Calculated properties

HSE06-D3//r2SCAN+rVV10 predicts that Ta(NMe2)5 adsorbed on hydroxylated monoclinic HfO2(001), with 7.6 bridging OH per nm² (0.95 intact molecules per nm²) (remark: not checked against measurements) has an energy of adsorption, negative when adsorption is favorable of -1.39 eV.

rev-vdW-DF2 predicts that solid Hf(C11H19O2)4 (C11H19O2 has SMILES CC(C)C(=O)C=C([O-])CC(C)(C)C) (molecular solid, space group: C2/c, formula units per primitive cell: 2) (remark: this method missed its lab check on differences between like compounds) has a ZPE correction to the sublimation energy of -2.8 kJ/mol.

DFT (PBEsol) gives Ca hopping between interstitial positions in GaAs (path: the lowest for long-range travel, charge +2) a barrier height for migration of 1.40 eV.

PBEsol on r2SCAN geometries gives the recoil ejection of N from the surface of initially adsorbate-free Cu(111) slab with N added at an areal density of 6.1 nm⁻² (PKA: N with 4 N–Cu bonds to the surface, depth from topmost atom: 0.16 Å, direction: outward normal, cell: 0.66 nm², temperature: 0 K) (remark: the same calculation in r2SCAN missed its lab check on differences between elements' cohesive energies) a single-point removal energy of neutral N with no geometry optimization of 6.11 eV.

DD-PBE0 on HSE06 geometries gives a substitutional Sc impurity at the Y site in cubic Y2O3 (charge +1, spin 1/2, on the Y site with 6 O at a mean 2.28 Å, about C1 symmetry, nucleus: O with 4 Y at 2.23 to 2.35 Å, 2.98 Å from the atom with the most spin) an isotropic part of the ¹⁷O hyperfine tensor of -2.95 MHz, a uniaxial hyperfine constant b of the oxygen-17 nucleus (A∥ = a + 2b) of -4.53 MHz, a ¹⁷O quadrupolar coupling constant C_Q of -0.98 MHz and a site spin magnetisation (Voronoi-cell integration) of 0.024 electrons.

hybrid DFT (HSE06) predicts that Ar at an interstitial site in cubic ordered In0.25Al0.75As [P-43m, no. 215] (ordered phase of the alloy) (remark: the carriers may be the host's own; a lower state may be missing; a charge may not be stable; this method missed its lab check) has a (2+/0) CTL above the VBM of 0.28 eV and a (2+/0) CTL below the CBM of 1.87 eV.

hybrid DFT (HSE06) gives the Zr–O complex (Zr_Si–O_i) in α-quartz SiO2 [P3_221, no. 154] (spin-polarized, total moment 1 μB at charge state -1 and 0 μB at charge state -2, not the lowest-energy structure but a metastable one at charge state -2) a ΔQ (-1/-2) of 12.30 amu^½ Å and a max. atomic displacement, -1/-2 of 2.15 angstrom.

PBEsol ΔSCF on r2SCAN+rVV10 geometries gives a C atom (in a molecule with no bond to the surface; bonded to 2 O and C) of intact adsorbed EtCOOH on (0001)-oriented α-Al2O3 with its surface hydroxylated to 15.3 bridging OH per nm² (0.73 nm⁻² coverage) (remark: less sure, as electrons probably drifted into a level that the hole pulls down) a BE(C 1s) relative to E_vac of the surface prior to adsorption (single-line experimental calibration) of 293.31 eV.

optB88-vdW//rev-vdW-DF2 gives the elementary step Rh(CH2CHCH2)(CO)2* + * → Rh(CH2CHCH)(CO)2* + H* on Rh(100) (remark: this method puts whole depositions too far uphill) a Δ_rE for separately adsorbed species of -0.24 eV.

hybrid DFT (HSE06) gives V_O with added H near the a-HfO2/a-SiO2 interface (at a depth of 2.7 Å in amorphous HfO2 from interface 1) (remark: one site in one model; a metastable level; the glass itself may hold the carrier; this method missed its lab check) a defect level (+1/0) above E_V of a-HfO2 of 5.10 eV.

r2SCAN+rVV10 gives the reaction Si-O + CH3OH → Si-OCH3 + H-O of one molecule with one Si-O bond in La2Si2O7 in non-crystalline form (at one 1.63 Å bond picked for a low transition state and for a low product, with the attacked Si bonded to 4 O, and the leaving O to 1 Si and 2 La at angles of 100° and 130° to the bond) (remark: not checked against measurements; a learned potential made the glass; other bonds change too; the search is unsure in glasses with a metal; includes a lasting rearrangement of the glass) an insertion energy of the intact molecule from the gas phase to a site beside the bond in the empty glass of -0.29 eV.

ωB97X-D3(BJ) gives the transition state of the gas-phase protolysis MnCp2 + CH3CH2OH → Mn(CH3CH2O)Cp + CpH (sextet path) a length of the developing hydrogen–carbon bond of 1.30 angstrom and a Mayer bond order of the developing hydrogen–carbon bond of 0.57.

r2SCAN+rVV10 predicts that layered hexagonal (held flat) GaN with Zn on 8.33% of the cation sites and Si on 8.33% of the cation sites (clamped to the wurtzite phase's (0001) plane at 0% biaxial strain, one quasi-random Ga40Zn4Si4N48 cell) has an average Bader charge of Ga of 1.70 e, an average Bader charge of Zn of 1.11 e, an average Bader charge of Si of 3.14 e and an average Bader charge of N of -1.77 e.

r2SCAN+rVV10 gives polar orthorhombic (Pca21) HfO2 with Y on 6.25% of the cation sites and compensating vacancies on 1.56% of the O sites ((111) film, in-plane biaxial strain +2%, a single quasi-random Hf30Y2O63 configuration, best (lowest) unconstrained path found for reversing P in 32 f.u.) (remark: not checked against measurements; the saddle is unconfirmed) an energy barrier for polarization reversal of 27.6 meV per formula unit.

HSE06 on r2SCAN geometries predicts that bulk GaP (F-43m) in which 3.12% of the gallium sites are occupied by tin (impurity density 7.7×10²⁰ cm⁻³) (periodic dopants in the neutral charge state, lattice vectors of the r2SCAN-relaxed undoped host, spin-orbit effects omitted) (remark: this method missed its lab check; the sampled k-points may miss some valleys) has an E_F relative to the VB edge of 2.433 eV, an electron optical mass of 0.429 m0 and an unscreened plasma frequency of 1.57 eV.

DFT (r2SCAN) gives Zn on a lattice site in hexagonal Os [P6_3/mmc, no. 194] a net Bader charge of zinc of 0.49 e, a μ(Zn) of 0 μ_B, a relaxation volume of 0.0 Å³ and a closest Zn-Os contact of 2.70 angstrom.

hybrid DFT (HSE06) predicts that a near-interface V_N in a pseudomorphic Al0.25Ga0.75N/GaN(0001) heterostructure (6.0 Å into the Al0.25Ga0.75N from interface 1, the Ga face, (0001), of GaN against Al0.25Ga0.75N, total charge +2, reaction: H in the N vacancy → the vacancy + H on a nearby anion) (remark: one path at one site in one model; not checked against measurements) has a forward reaction barrier of 2.24 eV, a backward barrier of 0.85 eV and a ΔE = E_final − E_initial of 1.39 eV.

PBEsol on r2SCAN geometries gives an extra Ti atom in amorphous Mo2C (relaxed from the largest voids, mean over sites) (remark: not checked against measurements; a learned potential made the glass) a solution energy relative to bulk Ti of -0.17 eV.

harmonic transition-state theory on r2SCAN+rVV10//rev-vdW-DF2 gives the reaction Ti(N(CH3)2)2Cl2* → Ti(N(CH3)2)Cl2* + N(CH3)2* on Al-terminated γ-TiAl(110) precovered with 6.6 H per nm² (supercell area of 1.37 nm²) (remark: the same calculation in rev-vdW-DF2 missed its lab check on clean surfaces' barriers; the energy of spin polarization is rev-vdW-DF2's; counts from the reactant's rearranged layer; the slab's lower magnetic state isn't used; may be too fast, as any rise to the separated fragments isn't counted) a log10(reaction probability per collision from the gas) at 300 °C, site blocking by the layer ignored of 0.0.

hybrid DFT (HSE06) predicts that the Ti–Zn complex (Ti_Ga–Zn_Ga) in β-Ga2O3 [C2/m, no. 12] (charge-state-specific ground-state geometry) (remark: the supercell may bias an open shell's anisotropy; not checked against measurements) has an algebraically smallest eigenvalue of P_ij, the elastic dipole tensor, in the -1 charge state with E_F at the valence-band edge (positive if the crystal expands) of 6.3 eV, a second-largest principal value of the elastic dipole tensor P_ij at q = -1 with the Fermi level at the valence band edge (positive sign for expansion) of 7.6 eV and a maximum eigenvalue of the elastic dipole tensor P_ij for q = -1 and E_F = E_VBM (positive = expansive) of 8.3 eV.

DFT (PBEsol) predicts that randomly placed Cu atoms on Ti sites in cubic TiN [Fm-3m, no. 225] (c = 12.0/100 per lattice site, or 24% relative to Ti sites only) has a d_min(Cu–Cu) of 2.51 angstrom, a shortest Cu–Ti distance of 2.53 angstrom, a shortest Cu–N distance of 1.86 angstrom, a d_min(Ti–Ti) of 2.88 angstrom, a shortest Ti–N distance of 1.85 angstrom and a d_min(N–N) of 2.67 angstrom.

r2SCAN+rVV10 gives the band of the rock of CH3 bonded to N (mixed with the antisymmetric N-C stretch of CH3 bonded to N; the 3rd highest in wavenumber of 3 such; 6 modes per cell) at the reacting site after the step Ti(NMe2)4 → Ti(NMe2)3* + NMe2* on bare Ru(0001) (1.0 nm² cell) (remark: such values missed their lab check in r2SCAN+rVV10; the product may have lower forms) a lowest harmonic normal-mode frequency within the band of 1036 cm-1 and an ω_harm (highest mode of the band) of 1084 cm-1.

ωB97M-V//r2SCAN+rVV10 gives SiH3(NMe2) adsorbed on zinc-blende ZnS(110), with one H2S for each top Zn, a third of them split into SH and H (coverage 0.82 per nm², reacted: SiC2H10N (with H from the surface, unbound)) (remark: not checked against measurements; the surface is metastable, as it has a lower form; other products may be lower) an energy change on reactive adsorption of the gas-phase molecule (negative if exothermic) of -0.92 eV.

r2SCAN+rVV10//rev-vdW-DF2 gives SiH2I on Ru/Si-terminated CsCl-type RuSi(110) precovered with 5.1 I atoms per square nanometre (supercell area of 0.97 nm²) (remark: the same calculation in rev-vdW-DF2 missed its lab check on clean surfaces) a ΔE_form with SiH4, HI and H2 gases as the energy reference of -1.49 eV and a shift in adsorption energy vs. the clean surface (positive if weaker) of 0.93 eV.

hybrid DFT (HSE06) gives a substitutional As impurity at the Ga site in GaP (charge -1, spin 1/2, about C3v symmetry, nucleus: As with 3 P at 2.40 to 2.42 Å, part of the defect and with the most spin) (remark: the isotropic part lacks core polarization; in a test radical the isotropic part was over 25% off the all-electron value) a ⁷⁵As principal hyperfine coupling constant of smallest magnitude of 1504 MHz, a ⁷⁵As hyperfine principal component A_2 (ordered by magnitude) of 1504 MHz and a ⁷⁵As hyperfine principal component A_zz (largest in magnitude) of 1846 MHz.

r2SCAN+rVV10 predicts that a 5-atom Mg cluster on bare TaC(100) (lowest form found, unreacted with the surface) (remark: this method missed its lab check; a larger cell may hold a lower, longer shape) has a per-atom dissociation energy of the supported cluster into isolated adatoms of 0.61 eV, an E_(N−1) + E_1 − E_N (adsorbed clusters and isolated adatom) of 0.58 eV, an energy per atom relative to the bulk metal of -0.07 eV, a mean adsorption energy per atom relative to free atoms (positive = exothermic) of 1.89 eV and a reaction energy for dissociation into adsorbed fragments of 3 and 2 atoms of 0.81 eV.

r2SCAN+rVV10 predicts that the reaction Zr* + 4 F* + 2 PEt3(g) → Zr vacancy + ZrF4(PEt3)2(g) at a top Zr atom (originally bonded to 6 F; already out on the surface, 6.4 Å from its lattice site) on fluorinated monoclinic ZrO2(-111) surface at a F coverage of 18.0 nm⁻² (restructured surface, 1.33 nm² supercell) (remark: not checked against measurements; the surface has many rebuilt forms, and lower ones may exist; the surface is metastable, as it has a lower form) has an overall energy of reaction per atom etched of 0.67 eV.

r2SCAN on r2SCAN+rVV10 geometries gives an O atom (in C6H17HfN2O; bonded to H and Hf, and to La of the surface; accepting an H bond from O) of the adsorbed product of the step O-Hf(NEtMe)3* + H2O → O-Hf(NEtMe)2(OH)* + HNEtMe (earlier: Hf(NEtMe)4 binds at O-H and loses NEtMe as HNEtMe) on (0001) face of hexagonal-phase La2O3 after hydroxylation, with OH at an areal density of 10.0 nm⁻² (0.83 nm⁻² coverage) (remark: one of several forms of this termination; the surface is metastable, as it has a lower form; the product may have lower forms; a little less sure, as it converged slowly) a Q_Bader of O (final state, incl. core-hole charge) of -0.79 e and a core-hole-induced increase in the adsorbate's Bader electron count (overestimates CT) of 0.17.

DFT (PBEsol) gives polar orthorhombic (Pca21) ZrO2 with Be on 3.12% of the cation sites and compensating vacancies on 1.56% of the O sites (in-plane lattice fixed to the polar phase's (111) plane at +2% biaxial strain, most stable orientation of this phase, one Zr31BeO63 special quasirandom structure) (remark: not checked against measurements) a total energy relative to the ferroelectric orthorhombic (Pca2_1) film of -0.2 meV per formula unit.

r2SCAN on HSE06 geometries gives the Sc–vacancy complex (Sc_Al–Va_N) in AlN (charge -2, spin 1/2, about C1 symmetry, nucleus: Al with 3 N at 1.93 to 1.96 Å, 2.77 Å from the atom with the most spin) a ²⁷Al C_Q of -8.92 MHz and a site spin magnetisation (Voronoi-cell integration) of 0.057 electrons.

r2SCAN ΔSCF on HSE06 geometries gives an O atom (bonded to 3 Zn at 1.94 to 2.08 Å and 1 In at 2.21 Å; 4.9 Å from the defect's centre; 3.3 Å into the amorphous InGaZn4O7 from the interface) at an O vacancy with added N (charge +2; spin moment 1 μB; 0.6 Å into the amorphous HfO2 from the interface) in a stack of amorphous HfO2 on an amorphous InGaZn4O7 substrate (remark: atoms' shifts narrowly missed their lab check; one small model of the interface; the mean of any spin-split line; includes a wider rearrangement of the stack) a XPS binding-energy shift of O 1s from the same atom's defect-free value of 0.54 eV.

DFT (r2SCAN) predicts that the P–P complex (P_Te–P_Te) in CdTe (charge +1, C2v symmetry, atom: the other of the defect's two P, with 1 P and 3 Cd as neighbours) has a largest eigenvalue of the on-site force-constant matrix (all other atoms held fixed) of 13.6 eV/Å², a self-force constant along the middle principal axis with the rest of the lattice frozen of 8.16 eV/Å² and a minimum principal value of the onsite force-constant tensor Φ_ii (all other atoms clamped) of 4.15 eV/Å².